{"formula": "CsCr2F6", "sg": "C2", "xc": "r2SCAN", "mean atomic volume [A^3/atom]": 18.1}